DFT results

Q: What does r²SCAN+rVV10 give for the reaction GeH3CH3(g) → GeH2CH3* + H* (dissociative adsorption) at the two atoms of one dimer (bare Si and bare Si) on otherwise chlorine-covered silicon (001)-(2×1) surface (2.36 nm² cell)?
A: The Ge–Si distance for the bond formed in the reaction, in the product is 2.40 angstrom and the H–Si distance for the bond formed in the reaction, in the product is 1.49 angstrom.